Calculated properties

Formula; Space group; System; Functional; Distance of the gold atom from its nominal lattice position [angstrom]
monoclinic HfO2; P21/c; Au on Hf's site, charge -3, Au relaxed off the site, like an interstitial beside a vacancy; r2SCAN meta-GGA; 1.19